Calculated properties

BaSr (I41/amd), (001) surface, 9.6 Å film by WC → density of states within about 0.2 eV of the Fermi level 0.821 states/eV per atom
BaPtAl₂ (Cmcm), (001) surface plane, 14.6 Å thick layer by HSE12s → calculated band gap 0.0 eV
In₆Ga₂Se₇S (P3m1), neutral In self-interstitial (Inᵢ), 48-site supercell, all Δμ = 0 relative to the elemental phases by rVV10 → formation energy 1.1 eV
TiCo2Ni3Al4 (P4mm), Pb substituting for Al (site 3 of 4), 1 in 16 by r2SCAN+rVV10+SOC → density of states within about 0.4 eV of the Fermi level 0.646 states/eV per atom
FeSeS (P2₁/c), (010) surface plane, 13.8 Å thick layer by r2SCAN+rVV10 → ionization energy 5.2 eV
A15 Mo₃Pt (Pm-3n) by PBEsol → calculated band gap 0.0 eV; vs expt.: band gap 0 eV (A15, a metal, no gap)
Na₃BrI₂ (I4/mmm), (110) surface plane, 15.7 Å thick layer by HSE06 → calculated band gap 4.8 eV
Sc₃Rh (Pnma), Lu replacing Sc (LuSc) (12-fold site), 1 out of 24 by r2SCAN → substitution energy 0.1 eV